Computed values

Q: What does PW91 give for monoclinic Ag$_{2}$NiSn in Pm, #6 (+2.25% biaxial strain parallel to (001))?
A: The density of electronic states g(E) within roughly 0.2 eV on either side of the Fermi level is 0.478 states/eV per atom, the strain energy per atom is 5.861 meV per atom and the mean in-plane stress σ$_{∥}$ (positive = tensile) is 2.238 GPa.

Q: What does rev-vdW-DF2 give for hexagonal TaWS$_{4}$ in P$\bar{6}$m2, #187?
A: The formation enthalpy is -1.08 eV per atom.

Q: What does MACE-MPA-0 (machine-learned potential) give for orthorhombic Au$_{2}$InAl$_{3}$ in Fmm2, #42?
A: The G$_{H}$ is 16.64 GPa and the VRH-averaged elastic modulus E is 46.85 GPa.

Q: What does SCAN give for rhombohedral YAlPAs in R3m, #160?
A: The formation enthalpy is -0.85 eV per atom.

Task: estimate the DFT (PBE) result for monoclinic Ag$_{2}$PdSn in Pm, #6.
Answer: a-axis lattice constant 5.221 Å, cell parameter along the b axis 4.748 Å, unit cell dimension c 5.894 Å, ρ$_{calc}$ 10.02 g cm⁻³, mean nearest-neighbor separation 2.886 Å and conventional unit-cell parameter β 90.45 deg

Task: estimate the GLLB-SC result for rhombohedral scandium aluminate in R32, #155 (under uniaxial strain of +1% in the [0001] direction).
Answer: theoretical E$_{g}$^dir 7.928 eV

Q: What does rev-vdW-DF2 give for MgGeO2 in Pm?
A: The formation enthalpy is -1.92 eV per atom.

Task: estimate the GFN1-xTB (tight binding) result for monoclinic WMo$_{3}$S$_{5}$Se$_{3}$ in Cm, #8 (+1.6% biaxial strain parallel to (100)).
Answer: conduction-band effective mass 0.85 m_e

Q: What does DFT (PBEsol) give for a sheet of HfS3?
A: The mean nearest-neighbor separation is 2.327 Å, the separation of the outermost nuclei along the surface normal is 5.822 Å, the a-axis lattice constant is 3.562 Å, the cell parameter along the b axis is 5.034 Å and the mean distance d$_{avg}$ of the 8 nearest atoms from the Hf site is 2.597 Å.

Q: What does DFT (PBE) give for rhombohedral ZrTi$_{3}$N$_{4}$ in R$\bar{3}$m, #166?
A: The a-axis lattice constant is 3.069 Å, the unit cell dimension c is 30.07 Å, the ρ$_{calc}$ is 5.909 g cm⁻³, the mean nearest-neighbor separation is 2.154 Å, the shortest bond length from Ti to its first coordination sphere is 2.137 Å and the distance from Ti to its farthest first-shell neighbor is 2.147 Å.

Task: estimate the DFT (PBE) result for rutile GeO2 in P42/mnm (+1% biaxial strain in the (001) plane).
Answer: perpendicular strain ε$_{⊥}$ along the (001) normal -0.579 %

Task: estimate the rev-vdW-DF2 result for rhombohedral Mn$_{2}$P$_{2}$S$_{3}$Se$_{3}$ in R3, #146 (-0.5% biaxial strain parallel to (0001)).
Answer: atomic volume 21.2 A^3/atom